- C16H20O2 (P-1): HSE06 calculated band gap 3.76 eV
- tungsten chromium boride (WCrB₂) (I4̄m2): r²SCAN mean Bader basin volume (W) 12.6 Å³, mean Bader basin volume (Cr) 9.1 Å³, mean Bader basin volume (B) 8.2 Å³
- PdAg₄Au₅ intermetallic (P4/mmm): r²SCAN energy of formation -0.09 eV per atom
- C₇H₉NO₆S (P1̄): r2SCAN+SOC r2SCAN gap with the coupling 3.55 eV
- silver indium tin selenide (AgIn₄SnSe₈) (R3m): r2SCAN+rVV10 states at the Fermi level per eV per atom of its element (Ag 4d) 0.032, states at the Fermi level per eV per atom of its element (In 5s) 0.051, states at the Fermi level per eV per atom of its element (In 5p) 0.037, states at the Fermi level per eV per atom of its element (Sn 5s) 0.62, states at the Fermi level per eV per atom of its element (Sn 5p) 0.054, states at the Fermi level per eV per atom of its element (Se 4p) 0.17
- potassium thallium iridium oxide (K₂Tl₂IrO₆) (C2/m): r²SCAN site moments (Ir) 0.51 μB
- Mn3Rh2Te8 (C2/m): r2SCAN+rVV10 states at Fermi level with spin-orbit coupling 0.32 per eV per atom
- La2GaAs (Cmcm): r2SCAN+rVV10 mean Bader charge (La) 1.51 e, mean Bader charge (Ga) -1.25 e, mean Bader charge (As) -1.77 e
- Ga₂ZnTe₂S₂ (C2): r2SCAN+rVV10 mean electron mass 0.26 electron masses
- YBO₂Se (Cmc2₁): r²SCAN electron mass (along a) 0.90 m_e, electron mass (along c) 1.5 m_e, electron mass (along b) 1.6 m_e
- chromium tin sulfide (CrSnS₂) (R3̄m): r²SCAN sizes of spin moments (with spin-orbit coupling, Cr) 2.66 μB
- Ca₂Ir₃AuGa₄ intermetallic (P4̄m2): r²SCAN energy of formation -0.64 eV per atom
- MnAl intermetallic (Pnma): r²SCAN states at the Fermi level per eV per atom of its element (Mn 3d) 0.55, states at the Fermi level per eV per atom of its element (Al 3p) 0.20
- rubidium zinc cobalt fluoride (Rb₂ZnCo₃F₁₂) (P1̄): r2SCAN+U energy of formation -2.50 eV per atom
- NaYF4 (P4/mmm): r2SCAN shifted to the HSE06 gap refractive index at long wavelengths 1.46, electronic permittivity 2.12, refractive index at 589 nm 1.46, birefringence at long wavelengths 0.014, birefringence at 589 nm 0.014, Abbe number 100
- Mg₃Ag₄Ga₂ intermetallic (C2/m): r²SCAN nearest neighbours (Ag–Ga) 2.58 Å, nearest neighbours (Mg–Ag) 2.97 Å
- PrPtAl (Pnma): r²SCAN states at the Fermi level per eV per atom of its element (Pr 5d) 0.85, states at the Fermi level per eV per atom of its element (Pt 5d) 0.17, states at the Fermi level per eV per atom of its element (Al 3p) 0.49
- barium telluride (BaTe₂) (I4/mcm): r2SCAN+SOC valence spin splitting 0.00 meV, valence spin splitting coefficient α 0.00 eV Å, conduction spin splitting 0.00 meV, conduction spin splitting coefficient α 0.00 eV Å
- C₆H₁₁Cl₂N₃O₁₀ (P1̄): r2SCAN+rVV10 mean Bader basin volume (C) 9.6 Å³, mean Bader basin volume (H) 3.3 Å³, mean Bader basin volume (O) 16.4 Å³, mean Bader basin volume (N) 12.0 Å³, mean Bader basin volume (Cl) 5.5 Å³
- tungsten cobalt phosphide (WCoP) (P2₁/m): r²SCAN mean Bader charge (W) 0.89 e, mean Bader charge (Co) -0.04 e, mean Bader charge (P) -0.86 e
- AgPdS₂O₈ (C2/m): r²SCAN mean Bader basin volume (Ag) 18.7 Å³, mean Bader basin volume (Pd) 12.7 Å³, mean Bader basin volume (S) 3.7 Å³, mean Bader basin volume (O) 14.2 Å³
- francium thallium fluoride (Fr₄TlF₅) (I4): r²SCAN mean electron mass 1.40 electron masses
- Pd₄AuGa intermetallic (Cmmm): r²SCAN shear modulus 34.0 GPa, Young's modulus 95.6 GPa, Poisson ratio 0.41, density 12.6 g/cm³, hydrostatic bulk modulus 166 GPa, universal anisotropy index 5.5
- La₃Ni₂Sn₂ intermetallic (Immm): r²SCAN interband ε2 (0.5 eV) 45, interband ε2 (0.75 eV) 35, interband ε2 (1 eV) 26, interband ε2 (1.25 eV) 23, interband ε2 (1.5 eV) 23, interband ε2 (2 eV) 14
- strontium bismuth oxide (SrBi₂O₄) (R3̄m): r2SCAN+rVV10 hole mass (in the ab plane) 1.2 m_e, hole mass (along c) 49 m_e
- MgVPt₆ intermetallic (P4/mmm): r²SCAN electrons per atom (filled shells, V 3d) 3.7, band centre from the Fermi level (filled shells, V 3d) -2.38 eV, electrons per atom (filled shells, Pt 5d) 9.0, band centre from the Fermi level (filled shells, Pt 5d) -3.65 eV
- magnesium mercury selenide (MgHg₂Se₃) (Imm2): r2SCAN+rVV10 distance to the next valence band 0.00 eV
- hafnium gallium antimonide (Hf₂GaSb₃) (P4̄m2): r²SCAN states at Fermi level with spin-orbit coupling 0.37 per eV per atom
- cesium copper cobalt fluoride (Cs₂Cu₃CoF₁₀) (P1̄): r2SCAN+U hole mass (at 19° from [110]) 2.9 m_e, hole mass (at 18° from b) 14 m_e
- In₂SbTe (P4/mmm): r2SCAN+rVV10 reflectance (450 nm) 62 %, reflectance (550 nm) 63 %, reflectance (633 nm) 57 %, reflectance (650 nm) 56 %
- CsBa₂N₁₅ (Pnma): r²SCAN electron mass (along b) 0.63 m_e, electron mass (along a) 2.2 m_e, electron mass (along c) 2.2 m_e
- gold iridium sulfide (AuIrS₂) (P2/c): r²SCAN hole mass (at 21° from c) 0.15 m_e, hole mass (at 16° from [101]) 0.93 m_e, hole mass (along b) 1.1 m_e